Calculations on BaMgCuAs2 (I-4m2) with r²SCAN yield an optical absorption per unit volume of a small spherical particle in water between 400 and 700 nm of 9.5 μm²/μm³ and an optical absorption per unit volume of a small spherical particle in water between 700 and 1350 nm of 14 μm²/μm³.

With r2SCAN+U, we obtain for BaSr2MnO5 (I4/mcm) a Pugh's ratio B/G of 1.71, a speed of sound (longitudinal) of 5.46 km/s, a shear-wave speed c_s of 3.13 km/s, a Debye velocity of 3.47 km/s, a Debye temperature θ_D of 416 K and a minimal lattice thermal conductivity (k_min) of 1.1 W m⁻¹ K⁻¹.